Within r2SCAN+rVV10, rhombohedral RbHoSe2(0001) with a cubic Rb2PbCl6(111) overlayer is found to have a work of separation of 0.591 J/m^2, a closest atomic contact across the interface of 3.17 Å and an interface dipole barrier of 4.27 eV.

hexagonal MoS2(0001) with a fcc Ag(111) overlayer was studied in r2SCAN+rVV10 (remark: this method failed a lab check: work of separation), where its work of separation equals 0.726 J/m^2.

Within r2SCAN+rVV10, Fd-3m YIr2(110) on Fm-3m CoSi2(110) is found to have a work of separation of 4.78 J/m^2, a closest atomic contact across the interface of 2.35 Å and a V_CPD of -0.485 eV.

Cmcm NbB(111) on C2/m NbSb2(20-1) was studied in r2SCAN+rVV10, where its work of separation equals 2.20 J/m^2, its closest atomic contact across the interface equals 2.42 Å and its V_CPD equals -0.617 eV.

Within r2SCAN+rVV10, hexagonal MoS2(0001) with a MoSi2-type TaNi2(001) overlayer (remark: this method failed a lab check: work of separation) is found to have a work of separation of 1.44 J/m^2.

TiSi2(001) [Fddd] with a hexagonal Cr2AlC(0001) overlayer, fit 2 was studied in r2SCAN+rVV10, where its work of separation equals 5.64 J/m^2, its closest atomic contact across the interface equals 2.46 Å and its V_CPD equals 1.17 eV.

Within r2SCAN+rVV10, antiperovskite K3OI(100) with an orthorhombic CaTiO3(010) overlayer is found to have a work of separation of 2.36 J/m^2, a closest atomic contact across the interface of 1.84 Å and an interface dipole barrier of 3.97 eV.

cubic CeO2(111) with a fcc Pt(111) overlayer, fit 3 was studied in r2SCAN+rVV10 (remark: this method failed a lab check: work of separation), where its work of separation equals 1.59 J/m^2.